Computed values

Compound & Space group & Case & Functional & Remark & Defect formation energy [eV] \\
\hline
HfPtCuIn & F-43m & neutral Hf vacancy, 32-atom cell, from the pure elements & HSE06 & doubtful: it includes the strain energy of another functional's geometry & 1.4 \\
GaAl3PAs3 & P3m1, #156 & neutral As-on-Ga antisite (As_{Ga}), 32-atom supercell, elemental reference states & MACE-MPA-0 (machine-learned potential) & - & 1.4 \\
Ga7AlSb8 & Pmm2, #25 & neutral Al-on-Ga antisite (Al_{Ga}) (site 3 of 5), 32-atom supercell, elemental reference states & r²SCAN & - & -0.1 \\
ZrRhAs & P31m, #157 & neutral Rh vacancy (V_{Rh}), 27-atom supercell, elemental reference states & r²SCAN & - & 1.3 \\
CaLaCo4P4 & P4/mmm, #123 & neutral Ca vacancy (V_{Ca}), 40-atom supercell, elemental reference states & HSE06 & doubtful: it includes the strain energy of another functional's geometry & 3.7 \\
GaAl3P3As & Amm2, #38 & neutral P-on-Al antisite (P_{Al}) (next to 1 As and 3 P), 32-atom supercell, elemental reference states & PBEsol & - & 2.8 \\
SnGeSi2O8 & P2, #3 & neutral Si vacancy (V_{Si}) (site 1 of 2), 24-atom supercell, elemental reference states & MACE-MPA-0 (machine-learned potential) & - & 12.4 \\
Sc5PS4 & Immm, #71 & neutral Sc vacancy (V_{Sc}) (site 3 of 3), 30-atom supercell, elemental reference states & HSE06 & doubtful: it includes the strain energy of another functional's geometry & 1.8 \\
ScSb & P63/mmc & neutral Sb interstitial, 32-atom cell, Sb-rich & r²SCAN & - & 2.7 \\
Ba2CaPt7B2 & C2/m, #12 & neutral Pt-on-Ba antisite (Pt_{Ba}), 36-atom supercell, elemental reference states & rev-vdW-DF2 & doubtful: it includes the strain energy of another functional's geometry & 2.8 \\
Zr3Nb2Sn3 & P6_3/mcm, #193 & neutral Nb vacancy (V_{Nb}), 32-atom supercell, elemental reference states & MACE-MPA-0 (machine-learned potential) & - & 1.8 \\
Sc4MoAl3 & I4/mmm & neutral Al vacancy (8-fold site), 32-atom cell, from the pure elements & SevenNet-l3i5 (machine-learned potential) & - & 1.2 \\